Calculated properties

According to PBEsol on rescaled r²SCAN geometries, a freestanding nanowire (growth direction [100], diameter 0.76 nm) of HfN (space group Fm3̄m, #225) (Hf₉N₉ per period, 18 atoms in total) (remark: this method missed its lab check on elements' work functions) has a work function of 2.67 eV.
At the RPBE on rescaled r²SCAN geometries level, an unsupported 0.74-nm-thick nanosheet with (010) faces, made of Ni₂Si (space group Pnma, #62) (number of atomic layers N = 4) (remark: this method missed its lab check on elements' work functions) shows a work function of 4.78 eV.
At the rev-vdW-DF2 level, CH₃C adlayer on Al-terminated D0_23 ZrAl₃(110) (slab area 1.47 × 10⁻¹⁴ cm² per cell) (remark: the surface itself rearranges) shows a work function (8.2 per nm²) of 3.55 eV, a work function (8.8 per nm²) of 3.67 eV, a work function (9.5 per nm²) of 3.72 eV, a work function (10.2 per nm²) of 3.70 eV and a mean Bader charge per adsorbate (10.2 per nm²) of -1.88 e.
At the DFT (r2SCAN) level, an unsupported 1.24-nm-thick nanosheet with (010) faces, made of TiSi₂ (space group Fddd, #70) (18-atomic-layer slab, a shortest and c longest, Si termination on both sides, each cut 0.72 Å above the next Ti plane, ordered O overlayer adsorbed on the top side at a coverage of 4.9 atoms nm⁻²) (remark: this method missed its lab check on elements' work functions) shows a work function (mean of the top and bottom faces) of 4.99 eV.
At the r²SCAN+rVV10 level, the clean Nb(110) surface after uptake of 19.6 N atoms/nm² (periodic surface cell, 0.92 nm² in area) (remark: this method missed its lab check on level shifts) shows a work function of 4.72 eV and a change in work function from the unmodified surface of 0.03 eV.
According to r²SCAN on rescaled PBEsol geometries, an unsupported 0.79-nm-thick nanosheet with (0001) faces, made of Co (space group P6₃/mmc, #194) (4 atomic planes, ordered array of 9.6 H adatoms per nm² on the upper surface) (remark: this method missed its lab check on elements' work functions) has a work function (mean of the top and bottom faces) of 4.92 eV.
At the rev-vdW-DF2 level, an adlayer of NH2 on Al/Cu-terminated θ-CuAl2(101) (1.41 nm² cell) (remark: at best metastable in rev-vdW-DF2; may be far too high, as forms that rebuild the surface were set aside) shows a work function (11.4 per nm²) of 2.15 eV, a mean Bader charge per adsorbate (11.4 per nm²) of -0.82 e and a work function (12.8 per nm²) of 2.32 eV.
According to PBEsol on rescaled r²SCAN geometries, an unsupported 0.42-nm-thick nanosheet with (100) faces, made of AlCu₃ (space group Pmmn, #59) (2-layer slab, cell setting with a shorter than b) (remark: this method missed its lab check on elements' work functions) has a work function of 4.75 eV.